Simulation summary

1. underdense amorphous InGaZnO₄ of density 5.53 g/cm³, In atom (neighbours O at 2.10, 2.11, 2.12, 2.14 and 2.23 Å; nearest metal Ga at 2.94 Å; 2.54 Å from the defect) at an O vacancy (charge +1; the missing O was bonded to 2 In, 1 Ga and 1 Zn; nearest metals Ga at 1.7 Å, Zn at 2.0 Å, In at 2.5 Å, In at 2.9 Å and Ga at 3.2 Å): LAK on r2SCAN geometries (remark: a learned potential made the glass; this form is never the stable one in HSE06) s contribution to the local spin moment in the PAW sphere 0.002 electrons, atomic p spin population (PAW sphere) 0.001 electrons, on-site d spin population (PAW sphere) 0.004 electrons